SrLa5Zn6 [Cmmm] | DFT (r2SCAN) | average atomic basin volume of strontium from Bader analysis 20.5 Å³ | average atomic basin volume of lanthanum from Bader analysis 26.1 Å³ | average atomic basin volume of zinc from Bader analysis 28.5 Å³